DFT results

LAK on r2SCAN geometries predicts that a Zn atom (neighbours O at 1.88, 1.89 and 1.93 Å; nearest metal Zn at 2.64 Å; 2.19 Å from the defect) at an O vacancy (charge +2; the missing O was bonded to 1 Ga and 2 Zn; nearest metals Zn at 2.2 Å, Zn at 2.3 Å, Ga at 2.7 Å, Ga at 3.1 Å and Zn at 3.3 Å) in amorphous Ga-Zn oxide (Ga:Zn = 1:5) (remark: such values missed their lab check; a learned potential made the glass; includes a lasting rearrangement of the glass) has a ⁶⁷Zn quadrupole coupling C_Q (eQV_zz/h) of 53.8 MHz and an EFG asymmetry parameter η of 0.04.
DFT-HSE06 predicts that O substituting for C adjacent to interstitial H (O_C–H_i) in 4H-SiC (on the quasi-cubic site of C, net spin 0 μB at charge +1 and 1 μB at charge 0, in a metastable form at charge +1) (remark: such values missed their lab check) has a Franck–Condon energy E_FC in final charge state +1, from the ground-state geometry of initial charge state 0 of 0.45 eV, a Huang–Rhys factor S for relaxation in charge state +1 from the geometry of charge state 0 of 11, a 1D effective phonon energy ħΩ, charge +1, +1/0 CCD of 37 meV, a 1D effective phonon energy ħΩ, charge 0, +1/0 CCD of 41 meV and a FWHM at 0 K of the luminescence from hole capture by a centre of charge 0 of 0.36 eV.
PBEsol ΔSCF on r2SCAN+rVV10 geometries predicts that a surface Al atom (bonded to F and 3 N; 1.7 Å below the adsorbate-free surface's top heavy atom; one of 2 alike) beside reacted HBr (split into Br (on Al) and H (on F)) on AlN(0001) with a 3:4 ratio of adsorbed F to top-layer Al (coverage 1.00 per nm²) (remark: its lab check passed, but had no case like this; the slab has an unscreened polarization field; the slab's own field lowers the top's lines by roughly 0.55 eV against the substrate's; other products may be lower) has an E_B(Al 2p3/2) − E_B(substrate Al 2p3/2) of -0.27 eV.
ωB97M-V//ωB97X-D3(BJ) gives Rh(Me-amd)(CO)2 + CH3 → Rh(CH3NC(CH3)NCH2)(CO)2 + CH4 in the gas phase (Me-amd: N,N'-dimethylacetamidinate) (remark: this method missed its lab check on activation energies) an activation enthalpy ΔH‡ at 298 K for the doublet pathway from isolated reactants of 31.6 kJ/mol.
optB88-vdW on rev-vdW-DF2 geometries gives an ordered monolayer of the carboxylic acid C5H10O2 (R-COOH → RCOO* + H*, R = butyl, H* on a surface anion) on unmodified ZrO2(001) in the monoclinic phase (2.48 molecules per nm², 2 per cell) (remark: not checked against measurements; the surface may rebuild to a lower form; includes a rearrangement of the surface) a monolayer formation energy per molecule from the uncoated substrate and the vapor (negative values favorable) of -2.91 eV.
PBEsol ΔSCF on r2SCAN+rVV10 geometries gives a C atom (in C5H5; bonded to H and 2 C, and to 2 Mo of the surface; one of 4 alike) of the adsorbed product of the step CoCp2 → Co(C5H5)* + C5H5* on bare Mo(110) slab (coverage 0.89 per nm²) (remark: not checked against measurements; the product may have lower forms) a work-function-corrected C 1s binding energy shift vs. C with 4 bonded H neighbours in CH4 vapour (Φ of the adsorbate-free surface added) of -1.69 eV.
transition-state theory on r2SCAN+rVV10 predicts that the reaction N-Ta(NtBu)(NEt2)2* + H → N-Ta(NtBu)(NEt2)* + HNEt2 (ligand's removal by a hydrogen atom; following N-H* + Ta(NtBu)(NEt2)3 → N-Ta(NtBu)(NEt2)2* + HNEt2; the grafted Ta is bonded to one N of the surface) on θ-TaN(0001) terminated by a full layer of NH at the sites of the next N layer (0.89 nm² cell) (remark: not checked against measurements; its electronic state is in doubt) has a log10 of the reaction rate per free site in s⁻¹ from the gas at 1 Torr and 400 °C of 5.1.
r2SCAN+rVV10 on rescaled rev-vdW-DF2 geometries predicts that S(ads) on the W (100) facet (1.2 S atoms/nm², most stable site) (remark: the same calculation in rev-vdW-DF2 missed its lab check on pure metals) has a ΔE_ads for H2S(g) + * → S* + H2(g) (negative if exothermic) of -3.19 eV.
r2SCAN+rVV10 predicts that the P21/c monoclinic phase of ZrO2 with La dopants at 6.25% of cation sites and charge-neutralizing O vacancies at 1.56% of sites (clamped to the polar phase's (111) plane at 0% biaxial strain, in its own lowest orientation, one quasi-random Zr30La2O63 cell) (remark: not checked against measurements; the monoclinic phase is strongly distorted) has a ΔE vs. polar Pca21 film of 59.4 meV per formula unit.
rev-vdW-DF2 gives atomic Br adsorbed on Si-terminated Mo3Si(110) precovered with 14.8 Si per nm² (1.35 nm² cell) (remark: the surface itself rearranges; the layer has a lower arrangement that the search missed) a net Bader charge of the adsorbate of -0.64 e, an adsorption-induced work function change of 0.13 eV and a harmonic ν_max of the adsorbate of 194 cm^-1.
DFT-r2SCAN predicts that Ir substituting for Ta (Ir_Ta) in Ta2AlC in P6_3/mmc, #194 (remark: not checked against measurements) has a solution energy of Ir relative to bulk Ir and bulk Ta of 2.02 eV.
HSE06-D3(BJ)//r2SCAN+rVV10 predicts that the reaction Zr(acac)* + 3 F* → Zr vacancy + ZrF3(acac)(g) at a top Zr atom (originally bonded to 6 F; already out on the surface, 6.4 Å from its lattice site) on m-ZrO2(-111) fluorinated to 18.0 F per nm² (in a rebuilt form of the surface, 1.33 nm² cell) (remark: not checked against measurements; includes a rearrangement of the surface; the surface has many rebuilt forms, and lower ones may exist; the surface is metastable, as it has a lower form) has an etch product desorption energy of 3.25 eV.
ωB97M-V/SMD//B3LYP-D4 gives the first saddle point along the Si–O bond-breaking path for Si(OSiH3)(OH)2-OSiH3 (SiO2 cluster model) + H2O in the aqueous phase (no further explicit waters, etchant at 1 mol/L, associative path; at this point: Si-O forms) a bond order (Wiberg) of the Si–O linkage to the departing fragment of 0.63, a charge of the central Si in Knizia's intrinsic atomic orbital scheme of 1.89 e, an IAO partial charge of the leaving oxygen atom of -1.03 e and a WBI(Si–O, forming) of 0.35.
r2SCAN+rVV10 + harmonic transition-state theory on rescaled r2SCAN geometries and vibrations gives H migration by the interstitial mechanism in Ta5N6 in P63/mcm (no tunneling, in the fastest direction, along [001], under 1 bar of H2, as if the solution stayed dilute and no compound formed) (remark: not checked against measurements; the real crystal is probably full of vacancies, unlike this ideal one) a log₁₀[Φ/(atoms m⁻¹ s⁻¹)] at 100 °C of -12.8, a log₁₀[Φ/(atoms m⁻¹ s⁻¹)] at 400 °C of 1.5 and a log₁₀[Φ/(atoms m⁻¹ s⁻¹)] at 800 °C of 8.2.
r2SCAN + transition-state theory with a kT/h prefactor predicts that an O3≡Si• dangling bond near the SiO2/Si(110) interface (4.3 Å into the amorphous SiO2 from interface 2, total charge 0, reaction: Si-H + HCl → Si-Cl + H2) (remark: one path at one site in one model; the reactants have a lower arrangement; not checked against measurements) has a log10 of the forward rate constant (s⁻¹) from the ZPE-corrected barrier at 125 °C of 1.2 and a log10 of the forward rate constant (s⁻¹) from the ZPE-corrected barrier at 400 °C of 6.2.
DFT-HSE06 gives a Si dangling bond (backed by three Si) with N in place of the Si near the interface of SiO2 on Si0.75Ge0.25(001) strained to Si (0.8 Å into the Si0.75Ge0.25 from interface 2) (remark: one site in one model) a net magnetic moment (spin only) in charge state -1 of 1 Bohr magnetons, a minimum bond length at the N atom (N–Si bond), charge state -1 of 1.838 Å, a net atomic charge on the N atom from IAO population analysis, charge state -1 of -0.99 e and a largest Hirshfeld-projected spin on any one atom, an Si atom, charge state -1 of 0.15 Bohr magnetons.